DFT results

r²SCAN+rVV10 predicts that a (131)-oriented Sr₂Ho₃Se₆ surface in C2/m has a work function of 2.66 eV.

r²SCAN gives Sr2Ga3Sn in P6/mmm a ρ of 5.12 g/cm³, a decomposition energy ΔEd (compound minus competing phases) of -7 meV atom⁻¹, an atomization energy per atom of 3.19 eV per atom and a N(EF) of 0.24 per eV per atom.

r²SCAN+rVV10 predicts that CaCd₇Te₈ in F4̄3m has a ρ of 5.37 g/cm³, a decomposition energy ΔEd (compound minus competing phases) of 61 meV atom⁻¹ and an atomization energy per atom of 2.60 eV per atom.

r²SCAN predicts that the (10-14) surface of VFe3Si2 in P-3m1 has a work function of 4.67 eV.

phonons alone in r²SCAN, at 300 K predicts that Nb2B3 in Cmcm has an electron mean free path λ at 300 K (r2SCAN, with any SOC correction) of 9.8 nm and a r2SCAN electron-phonon resistivity at 300 K, SOC-corrected where applicable of 11.79 μΩ cm.

r²SCAN gives Sc₃GeN₂ in C2/m a formation energy of -1.65 eV per atom.

r²SCAN+D4, for the best-conducting or the mean polarisation predicts that 1T-titanium diselenide in P3̄m1 (remark: above a zero of ε1 at 0.35 eV that is too damped to count) has a first plasmon energy Ep (best-conducting or mean polarisation) of 6.97 eV.

r²SCAN predicts that layered perovskite distrontium ruthenate has a ρ of 5.89 g/cm³, a decomposition energy ΔEd (compound minus competing phases) of -15 meV atom⁻¹ and a N(EF) of 0.22 per eV per atom. As measured, it has a density of 5.911 g/cm³ (K2NiF4 type).

r²SCAN predicts that Ag₂GaAlS₄ in I4̄ has a lattice contribution to the thermal conductivity at 300 K, maximized over direction (Boltzmann equation, r2SCAN functional) of 1.04 W/m·K.

HSE predicts that In2GeTe4 in I-4 has a computed Eg of 1.06 eV.

G0W0@r²SCAN gives schafarzikite-type zinc antimonite a computed smallest direct gap from G₀W₀, neglecting the electron–hole interaction of 4.24 eV.

r²SCAN predicts that Cu₂ZnIn₂S₅ in C222₁ has a formation energy of -0.71 eV per atom.

Boltzmann equation in r²SCAN gives MgZnO₂ in Pmc2₁ an off-diagonal share of the lattice thermal conductivity at 300 K from r2SCAN Boltzmann transport of 0.00 %, a lattice thermal conductivity anisotropy ratio κ_max/κ_min at 300 K (BTE, r2SCAN) of 1.35, a lattice thermal conductivity along the least conductive direction at 300 K (BTE, r2SCAN) of 28.41 W/m·K, a r2SCAN Boltzmann-equation mean phonon linewidth relative to frequency at 300 K of 0.80 % and an average κL (r2SCAN, 300 K) of 33.1 W/m·K.

GGA-PBEsol predicts that AlB2-type MgB2 in P6/mmm has a formation energy of -0.13 eV per atom. Experimentally, MgB2 (P6/mmm) has a formation enthalpy of -13.3 kcal/mol (298 K).

G0W0 with spin-orbit coupling predicts that potassium pentafluorotellurate in Pbcm has a computed Eg of 9.10 eV.

HSE06+D3 gives CaGe₂O₃ in Pnma a computed Eg of 2.94 eV.